DFT results

[PBEsol on HSE06 geometries] monoclinic ZrO2 (space group P21/c), Al on Zr's site next to a vacancy of O, charge 0, spin 1/2, on the O site with 3 Zr at a mean 2.09 Å, about C1 symmetry, nucleus: Zr with 6 O at 2.04 to 2.29 Å, 3.45 Å from the atom with the most spin (remark: hardly checked against measurements for such a metal; the orbital term is left out, and may be large; the isotropic part lacks core polarization): ⁹¹Zr anisotropic hyperfine coupling constant b (A∥ = a + 2b) = -11.1 MHz
[r2SCAN+rVV10//rev-vdW-DF2] reaction MoCp(CO)2(NO)* → MoCp(CO)(NO)* + CO* on Mo(110) precovered with 9.1 CO per nm², 1.75 nm² cell (remark: the same calculation in rev-vdW-DF2 missed its lab check on clean surfaces' barriers; the barrier may be too high, as the path starts above the reactants' lowest state): transition-state energy relative to that on the clean surface, both referenced to the gas phase = 2.05 eV
[transition-state theory on RPBE//r2SCAN+rVV10] amorphous SiO2 (4.1 OH/nm²), etch step (*O)3Si(OH) + HCl(g) + H2O(g) → (*O)3SiCl + H2O(g) + H2O(g) (HCl replacing OH, with H2O as the proton's relay), at a site where one Si atom starts bonded to O at 1.59, O at 1.61, O at 1.64, O at 1.65 Å, 1.45 nm² cell (remark: r2SCAN+rVV10 missed its lab check on barriers; a higher saddle may lie on the way; one patch of a glass that a learned potential made; one site of one small amorphous model; the saddle covers only a later part of the step; the surface is metastable, as it has a lower form): log10(k/s⁻¹) from the adsorbed state at 25 °C = -9.5, log10(k/s⁻¹) from the adsorbed state at 250 °C = -0.2, log10(k/s⁻¹) from the adsorbed state at 600 °C = 4.7
[r2SCAN ΔSCF on r2SCAN+rVV10 geometries] zinc-blende ZnS(110), with one H2S for each top Zn, a third of them split into SH and H, surface Zn atom (bonded to 3 S, and to Br of the adsorbate; 2.0 Å below the adsorbate-free surface's top heavy atom) beside reacted HBr (split into Br (on Zn) and H (on S)), coverage 0.82 per nm² (remark: its lab check passed, but had no case like this; the surface is metastable, as it has a lower form; its calibration, in a metal, may not carry over; other products may be lower): Zn 2p3/2 binding energy (referenced to the vacuum level of the adsorbate-free surface, calibrated to one measured line) = 1026.44 eV